DFT results

[r2SCAN+rVV10] polar orthorhombic (Pca21) ZrO2 with La on 3.12% of the cation sites and Nb on 3.12% of the cation sites, stress-free, one quasi-random Zr30LaNbO64 cell: mean Born effective charge of La = 4.37 e, mean Born effective charge of Zr = 5.39 e, mean Born effective charge of Nb = 6.24 e, mean Born effective charge of O = -2.69 e
[LAK on r2SCAN geometries] amorphous In-Ga-Zn oxide (In:Ga:Zn = 4:2:3), H atom (neighbours Zn at 1.58 Å (which has 3 O), Ga at 1.76 Å (4 O); nearest O at 2.35 and 2.44 Å) at an O vacancy holding one H (charge -1; as H on metal; the missing O was bonded to 1 In, 1 Ga and 2 Zn; nearest metals Zn at 1.6 Å, In at 2.0 Å, In at 2.2 Å, Zn at 2.3 Å and Ga at 3.0 Å) (remark: such values missed their lab check, which had only other elements; a learned potential made the glass; it may ionize in a larger cell; metals trap two of the electrons, and in HSE06 such forms are almost never as stable as charge +1): quadrupole coupling C_Q of ²H = 0.091 MHz, field-gradient asymmetry η = 0.20
[r2SCAN-D4//ωB97X-D3(BJ)] gas-phase ion-pair formation e⁻ + AlH2(NHMe) → AlH2⁻ + NHMe⁺ (rearranged) + e⁻ (remark: not checked against measurements): thermochemical threshold energy at 0 K = 9.32 eV
[ωB97M-V//ωB97X-D3(BJ)] gaseous V(O)Me2, name: dimethyloxovanadium: V 3d share of the orbital emptied by vertical ionization = 80 %, V 4s share of the orbital emptied by vertical ionization = 9 %, C 2p share of the orbital emptied by vertical ionization = 5 %, root-mean-square radius of the orbital emptied by vertical ionization = 1.1 Å
[r2SCAN meta-GGA] excess Ti atom in non-crystalline MoN, relaxed from the largest voids, mean over sites (remark: not checked against measurements; a learned potential made the glass): solution energy (against bulk Ti) = -2.28 eV
[r2SCAN meta-GGA] amorphous In-Ga-Zn oxide (In:Ga:Zn = 3:1:2), In atom (bonded to 6 O; 3.99 Å from the defect) at an O vacancy (charge +2; the missing O was bonded to 1 In, 2 Ga and 1 Zn; nearest metals Zn at 2.0 Å, In at 2.1 Å, Ga at 2.2 Å, Ga at 2.3 Å and In at 3.7 Å) (remark: not checked against measurements; a learned potential made the glass; includes a lasting rearrangement of the glass; without the cell's charged background, about 0.2 eV higher per unit of positive charge; with the core hole its sign may differ): initial-state In 1s binding-energy shift (relative to its element's mean in the defect-free film) = -0.24 eV, initial-state In 1s binding-energy shift (relative to the same atom without the defect) = 0.15 eV
[PBE0-D3(BJ)] gas-phase reaction Sc(NiPr2)3 → ScH(NiPr2)2 + iPrN=CMe2 (remark: not checked against measurements; the saddle lies below the separated products): activation enthalpy at 298 K (one step) = 92.2 kJ/mol, activation entropy at 298 K and 1 bar (one step) = 0 J/(mol K)
[B2GP-PLYP-D3(BJ)//ωB97X-D3(BJ)] the gas-phase dissociative electron attachment e⁻ + SiH3(NsBu2) → SiH2(NsBu2)⁻ + H (remark: not checked against measurements): thermochemical threshold energy at 0 K = 2.64 eV
[HSE06 (partly with r2SCAN force constants) + T-matrix and Boltzmann transport] magnesium oxide (MgO), substitutional B impurity at the O site (B_{O}), charge +3, B relaxed off the site, like an interstitial beside a vacancy, no free-carrier scattering, 1e20 defects/cm³ (remark: the same calculation in r2SCAN missed its lab check on dopants that give free carriers): mean phonon-defect scattering rate from the mass change alone (2 THz) = 0.0037 ns⁻¹, mean phonon-defect scattering rate from the mass change alone (3 THz) = 0.018 ns⁻¹, mean phonon-defect scattering rate from the mass change alone (4 THz) = 0.051 ns⁻¹, mean phonon-defect scattering rate from the mass change alone (6 THz) = 0.20 ns⁻¹, mean phonon-defect scattering rate from the mass change alone (8 THz) = 0.28 ns⁻¹, mean phonon-defect scattering rate from the mass change alone (12 THz) = 10 ns⁻¹
[HSE06 on r2SCAN geometries] amorphous InGaZnO4 with a low mass density of 5.53 g cm⁻³, O atom (bonded to 1 In, 1 Ga and 1 Zn; 3.83 Å from the defect) at interstitial H (charge -1; as a hydroxyl; nearest metals Ga at 2.6 Å, Ga at 2.7 Å, Zn at 2.8 Å, In at 2.9 Å and In at 3.0 Å) (remark: such values missed their lab check; a learned potential made the glass; metals trap two of the electrons, and in HSE06 such forms are almost never as stable as charge +1; includes a lasting rearrangement of the glass): quadrupole coupling C_Q of ¹⁷O = 5.10 MHz
[r2SCAN ΔSCF on HSE06 geometries] amorphous Al2O3/amorphous InGaZn4O7 heterostructure, O atom (bonded to 3 Al at 1.79 to 1.93 Å; 3.6 Å into the amorphous Al2O3 from the interface) in a stack (remark: atoms' shifts narrowly missed their lab check; one small model of the interface; includes this model's interface dipole): core-level O 1s binding-energy shift (relative to the mean line inside the amorphous InGaZn4O7) = 0.75 eV
[HSE06 on r2SCAN+rVV10 geometries] HfO2 (Pca2₁) doped with Ce at 6.25% of the cation sublattice, (111) film at -1% biaxial strain, one quasi-random Hf30Ce2O64 cell, uniform polarization reversal through the tetragonal structure (remark: not checked against measurements): switching barrier = 66.5 meV per formula unit
[transition-state theory on r2SCAN+rVV10] bare Ru(0001), reaction HfCp(NMe2)3 → C11H22HfN3* + H* (by C-H scission; HfCp(NMe2)3 = (cyclopentadienyl)tris(dimethylamido)hafnium) at a full inhibitor layer of butylamine (bound by BuNH2 → C4H10N* + ½ H2; 2.5 per nm²), 1.57 nm² cell, gas at 10 Pa (remark: not checked against measurements; the inhibitors move aside, over an unknown barrier; with estimated vibrations): Arrhenius activation energy of the reaction from the adsorbed state (250 °C) = 1.04 eV, log10 of the prefactor of the reaction from the adsorbed state in s⁻¹ (250 °C) = 8.4, log10 of the rate constant of the reaction from the adsorbed state in s⁻¹ (250 °C) = -1.7, log10 of the reverse rate constant in s⁻¹ (250 °C) = -1.1, log10 of the reaction probability per collision (250 °C) = -13.4
[r2SCAN + spin-orbit coupling] B2 ScAl (remark: not checked against measurements): Fermi surface area summed over both spins = 15.6 Å⁻², mean Fermi velocity = 5.40 ×10⁵ m/s, density of states at the Fermi level = 0.357 states/(eV atom)
[r2SCAN meta-GGA] tungsten (W) in Im-3m, in compression along [111], other stresses relaxed: transverse strain (perpendicular to the load and to [1-10], at 0.8% compressive strain) = 0.2 %, transverse strain (perpendicular to the load and to [1-10], at 2% compressive strain) = 0.6 %, transverse strain (perpendicular to the load and to [1-10], at 4% compressive strain) = 1.2 %, transverse strain (perpendicular to the load and to [1-10], at 6% compressive strain) = 1.8 %, transverse strain (perpendicular to the load and to [1-10], at 8% compressive strain) = 2.3 %, transverse strain (perpendicular to the load and to [1-10], at 10% compressive strain) = 2.9 %
[transition-state theory on optB88-vdW//r2SCAN+rVV10] bare Mo(110), tricarbonyl(trimethylenemethane)ruthenium adsorbed on a full inhibitor layer of ethanol (bound by EtOH → C2H5O* + ½ H2; 5.9 per nm²), 1.54 nm² cell, gas at 10 Pa (remark: not checked against measurements; it binds more strongly between the inhibitors; with estimated vibrations): log10 of the equilibrium fractional coverage by the intact molecule, ignoring reactions (250 °C) = -9.3
[r2SCAN meta-GGA] diamond cubic Si in Fd-3m, C on Si's site next to interstitial H, charge 0, C3v symmetry: bond length C-H (at the defect, 64-site cell, one k-point) = 1.123 Å, net spin moment = 1 μB
[r2SCAN meta-GGA] amorphous In-Ga-Zn oxide (In:Ga:Zn = 1:2:1), Ga atom (neighbours O at 1.81, 1.81 and 1.85 Å; H at 1.71 Å; nearest metal Ga at 3.09 Å; 1.71 Å from the defect) at interstitial H (charge 0; as H on metal; nearest metals Ga at 1.7 Å, Ga at 2.7 Å, In at 2.9 Å, Ga at 3.0 Å and Ga at 3.1 Å) (remark: a learned potential made the glass; this form is never the stable one in HSE06): net s spin on the atom (in its PAW sphere) = -0.013 electrons, net p spin on the atom (in its PAW sphere) = 0.039 electrons, net d spin on the atom (in its PAW sphere) = 0.034 electrons
[PBEsol + Boltzmann transport with a constant mean free path] C14 Laves phase KAu2, r2SCAN structure (remark: the same calculation in r2SCAN missed its lab check): apparent carrier density from the size of the mean Hall coefficient at 295 K = 2.93 ×10²² cm⁻³, Hall mobility at 295 K per nm of mean free path = 1.04 cm²/(V s)
[ωB97M-V//ωB97X-D3(BJ)] gaseous ZrOBr2, name: dibromooxozirconium: Br 4p share of the orbital emptied by vertical ionization = 85 %, O 2p share of the orbital emptied by vertical ionization = 13 %, root-mean-square radius of the orbital emptied by vertical ionization = 1.9 Å
[r2SCAN on HSE06 geometries] alpha-quartz silica in P3221, Pt interstitial (Pt_{i}), charge -1, spin 1/2, about C1 symmetry, nucleus: O with 2 Si at 1.60 to 1.86 Å and 1 Pt at 2.35 Å, 2.35 Å from the atom with the most spin (remark: this charge is never the stable one; in a test radical the isotropic part was over 25% off the all-electron value): isotropic ¹⁷O hyperfine coupling a = -110 MHz, axial ¹⁷O hyperfine coupling b (A∥ = a + 2b) = -32.5 MHz
[a collision-limit estimate on ωB97M-V//PBE0-D3(BJ)] gas-phase reaction Pb(NH2)4 → Pb(NH2)3 + NH2 (remark: not checked against measurements): log10 of an upper bound on the high-pressure rate constant in s⁻¹ (200 °C) = -4.4, log10 of an upper bound on the high-pressure rate constant in s⁻¹ (300 °C) = -0.4, log10 of an upper bound on the high-pressure rate constant in s⁻¹ (400 °C) = 2.4
[PBE0-D3(BJ)//ωB97X-D3(BJ)] gaseous Si(NH3)⁻, quartet, in loosely held pieces, anion of: amminesilicon (remark: the doublet is spin-contaminated, so the true gap may differ much): electronic energy of the doublet relative to the quartet = 0.41 eV
[LAK ΔSCF on r2SCAN geometries] amorphous In-Ga-Zn oxide (In:Ga:Zn = 2:3:1), O atom (neighbours Ga at 1.87 Å (which has 5 O), Ga at 1.87 Å (4 O), In at 2.14 Å (6 O); 2.33 Å from the defect) at interstitial H (charge -1; as H on metal; nearest metals In at 1.8 Å, Ga at 1.8 Å, Zn at 2.8 Å, Ga at 3.0 Å and In at 3.1 Å) (remark: not checked against measurements; a learned potential made the glass; usually not the lowest form at this charge; without the cell's charged background, about 0.2 eV higher per unit of positive charge): core-level O 1s binding-energy shift (relative to its element's mean in the defect-free film) = -0.55 eV